formula; symmetry; system; functional; result; expt.
Ba3Sb2O8; R-3m, #166; -; r2SCAN; magnetization M 0.00 Bohr magnetons per atom; -
Al4Cu3TlO12; Im-3, #204; -; r2SCAN; cell volume per atom 9.0 Å³/atom; -
RbHgI3; P21/c; -; r2SCAN+rVV10; formation enthalpy -0.90 eV atom⁻¹; -
ordered Cd0.75Zn0.25Te; Pmn2_1, #31; -; r2SCAN+rVV10; K_0 45 GPa; -
Th5Si4(11-21) surface; P6/mmm, #191; -; r2SCAN; E_surf 1.44 J/m2; -
LiSi6N4; P1, #1; -; r2SCAN; magnetization M 0.00 Bohr magnetons per atom; -
GaLaN(111) surface; P4/nmm, #129; -; LDA; work function φ 3.16 eV; -
Al4Mn4Ge(001) surface; P4/nmm, #129; -; r2SCAN; E_surf 1.28 J/m2; -
high-pressure cubic palladium difluoride; -; -; HSE06; "theoretical direct gap E_g^dir 3.14 eV; theoretical electronic band gap E_g with SOC included 2.99 eV; density 6.24 g/cm³; energy relative to competing phases 22 meV atom⁻¹"; PdF2 (tetragonal, P42/mnm): density 5.76 g/cm³ (298 K)
CuMg20MnO24; P2/m; -; r2SCAN+U; "G-modulus 116 GPa; E 278 GPa"; -
AgHgVO4; C2/c; (13-1) surface; r2SCAN; E_surf 0.50 J/m2; -
Ag2Nb3S6; Cmc21; -; r2SCAN; "density 5.31 g/cm³; energy relative to competing phases 1 meV atom⁻¹; E_coh 4.91 eV atom⁻¹; DOS at E_F 0.32 per eV per atom"; -
Zr2Sc4YCsN8; R-3m, #166; -; r2SCAN; "density 5.41 g/cm³; energy relative to competing phases 51 meV atom⁻¹; E_coh 6.25 eV atom⁻¹"; -
Au2Ti2C; R-3m, #166; -; r2SCAN; magnetization M 0.00 Bohr magnetons per atom; -
MnC2O4·2H2O; C2/c, #15; -; r2SCAN+U+rVV10; "site magnetic moment (max.) 4.28 μ_B; volume magnetization μ_0M 0.00 T; energetic preference for ferromagnetism over the lowest-lying alternative ordering -4 meV per magnetic atom"; -
Ga2MgGeO6; R3, #146; -; PBE0; theoretical band-gap energy 5.59 eV; -
Rh3Zr2Mg5(001) surface; P4/mmm, #123; -; r2SCAN; E_surf 0.72 J/m2; -
TlY3O6; Ia-3; neutral O vacancy, O-rich; HSE06; defect formation enthalpy ΔH_f 3.21 eV; -
Ag9Li4Te2; P-3, #147; -; r2SCAN; magnetization M 0.00 Bohr magnetons per atom; -
Al2Ga2ZnMgTe2Se6; C2, #5; -; derived from HSE06, and from the study of doping limits (r2SCAN+rVV10, against HSE06's band edges); width of the Fermi-level window between the doping limits 0.84 eV; -
W4Hf9Se(11-20) surface; P6_3/mmc, #194; -; r2SCAN; E_surf 1.92 J/m2; -
V2Se9; C2/c, #15; -; r2SCAN+rVV10; "site magnetic moment (max.) 1.03 μ_B; volume magnetization μ_0M 0.00 T; energetic preference for ferromagnetism over the lowest-lying alternative ordering -135 meV per magnetic atom"; -
Mo3VSn3SbO16; Cmm2, #35; -; r2SCAN; cell volume per atom 11.6 Å³/atom; -
CsNb2AsSe2; P-6m2; -; r2SCAN+rVV10; K_0 85 GPa; -